Simulation summary

Calculations on Nb1 Re1 Si4 in P-1, no. 2 with PBE yield a unit-cell parameter a of 3.229 angstrom, a b-axis lattice constant of 4.574 angstrom, a c lattice constant of 6.495 angstrom, a crystal density of 7.810 g cm⁻³, an average distance from each atom to its closest neighbor of 2.634 angstrom and an average bond length from Nb to its 10 closest atoms of 2.648 angstrom.
With PBE, we obtain for SiC (silicon carbide) in R-3m, no. 166 a unit-cell parameter a of 3.100 angstrom, a c lattice constant of 16.04 angstrom, a crystal density of 2.991 g cm⁻³, an average distance from each atom to its closest neighbor of 1.761 angstrom and a shortest interatomic distance of 1.609 angstrom. Measurements on SiC (6H, P63mc) find a density of 3210 kg/m³, or 3.21 g/cm³ (300 K).
Calculations on silver substituting for nickel (AgNi) in Ni1 Ru2 in P-3m1, no. 164 (25% Ag) with PBEsol yield a unit-cell parameter a of 2.651 angstrom, a c lattice constant of 6.429 angstrom, a doped-site bond distance d_avg, averaged over the 12 nearest neighbours of 2.676 angstrom and a ΔV_atom/V_atom of 3.651 %.
Calculations on gallium on a lattice site (GaSi) in silicon-I (1 in 32) with PBE yield a unit-cell parameter a of 5.477 angstrom and a ΔV_atom/V_atom of 0.466 %.
With PBE, we obtain for NaCl-type tin telluride a unit-cell parameter a of 6.412 angstrom, a crystal density of 6.205 g cm⁻³, an average distance from each atom to its closest neighbor of 3.206 angstrom and a shortest interatomic distance of 3.206 angstrom. In the lab, it shows a = 6.327 Å (NaCl type, 300 K, Sn-saturated) and a density of 6.5 g/cm³ (cubic, 298 K).
Calculations on As1 Ga5 Sb4 in Cm, no. 8 with PBEsol yield a unit-cell parameter a of 14.12 angstrom, a b-axis lattice constant of 4.269 angstrom, a c lattice constant of 10.43 angstrom, a crystal density of 5.537 g cm⁻³, an average distance from each atom to its closest neighbor of 2.572 angstrom and an angle β between the conventional lattice vectors a and c of 119.6 deg.
Calculations on Ge3 Si1 in C2/m, no. 12 (under +0.8% of biaxial strain in the (100) plane ({111} on the underlying cubic axes)) with PBEsol yield a unit-cell parameter a of 7.951 angstrom, a b-axis lattice constant of 8.013 angstrom and a c lattice constant of 6.870 angstrom.
Calculations on iodine substituting for selenium (ISe) (site 1 of 3) in Nb1 S1 Se3 W1 in P3m1, no. 156 (1 in 12) with PBE+D3(BJ) yield a unit-cell parameter a of 3.333 angstrom, a c lattice constant of 12.65 angstrom, a doped-site bond distance d_avg, averaged over the 3 nearest neighbours of 2.804 angstrom and a ΔV_atom/V_atom of 2.233 %.
Calculations on Bi substituting for Hf (6-fold site) in Hf2Zr2N3 in R3m (1 in 8) with PBEsol yield a unit-cell parameter a of 3.230 angstrom, a c lattice constant of 31.64 angstrom, a doped-site bond distance d_avg, averaged over the 6 nearest neighbours of 2.487 angstrom and a ΔV_atom/V_atom of 3.018 %.
Calculations on Ge1 Pd2 Si1 in Pmc2_1, no. 26 with PBE yield a unit-cell parameter a of 3.498 angstrom, a b-axis lattice constant of 6.277 angstrom, a c lattice constant of 5.765 angstrom, a crystal density of 8.228 g cm⁻³, an average distance from each atom to its closest neighbor of 2.483 angstrom and a shortest interatomic distance of 2.445 angstrom.
With PBEsol, we obtain for Cd3 Se1 Te2 in I-4m2, no. 119 a unit-cell parameter a of 4.492 angstrom, a c lattice constant of 18.92 angstrom, a crystal density of 5.839 g cm⁻³, an average distance from each atom to its closest neighbor of 2.725 angstrom and a shortest interatomic distance of 2.663 angstrom.
Calculations on LuCoTeSe in P3m1 with LDA yield a unit-cell parameter a of 3.736 angstrom, a c lattice constant of 6.271 angstrom, a crystal density of 9.651 g cm⁻³, an average distance from each atom to its closest neighbor of 2.555 angstrom and a shortest interatomic distance of 2.467 angstrom.
Calculations on Co2 Pd4 Si3 in Amm2, no. 38 with PBEsol yield a unit-cell parameter a of 3.582 angstrom, a b-axis lattice constant of 10.32 angstrom, a c lattice constant of 6.242 angstrom, a crystal density of 9.037 g cm⁻³, an average distance from each atom to its closest neighbor of 2.338 angstrom and a shortest interatomic distance of 2.261 angstrom.
Calculations on silicon substituting for boron (SiB) (site 2 of 2) in BN (boron nitride) in P-6m2, no. 187 (1 in 18) with rev-vdW-DF2 yield a unit-cell parameter a of 2.526 angstrom, a c lattice constant of 6.342 angstrom, a doped-site bond distance d_avg, averaged over the 3 nearest neighbours of 1.677 angstrom and a ΔV_atom/V_atom of -0.899 %.
With PBEsol, we obtain for Ga5AlN6 in Cm a unit-cell parameter a of 11.69 angstrom, a b-axis lattice constant of 3.172 angstrom and a c lattice constant of 7.534 angstrom.
With PBEsol, we obtain for gallium substituting for silicon (GaSi) (site 2 of 2) in Pd1 Pt1 Si2 in Pmn2_1, no. 31 (6.25% Ga) a unit-cell parameter a of 3.553 angstrom, a b-axis lattice constant of 5.549 angstrom, a c lattice constant of 5.988 angstrom, a doped-site bond distance d_avg, averaged over the 8 nearest neighbours of 2.633 angstrom and a ΔV_atom/V_atom of 0.267 %.